{"compound": "extra H atom at an interstitial site near the amorphous Al2O3/amorphous In3GaZn2O8 interface", "system": "5.8 Å into the amorphous Al2O3 from interface 1, bonded to 1 O at charge +1, bonded to 2 Al at charge -1", "method": "HISS", "remark": "one site in one model; one charge is only metastable; its depth differs with its charge; the same calculation in HSE06 missed its lab check", "ε(+1/0) − E_VBM, a-In3GaZn2O8 [eV]": 5.76, "ε(+1/-1) − E_VBM, a-In3GaZn2O8 [eV]": 4.08}